Computed values

At the r²SCAN+U level, KFe(HPO3)2 [P6_3mc] shows a maximum spin moment within an atomic sphere of 4.09 μ_B and an energy change from the most favourable altermagnetic order to the most favourable competing order of -9.2 meV per magnetic atom.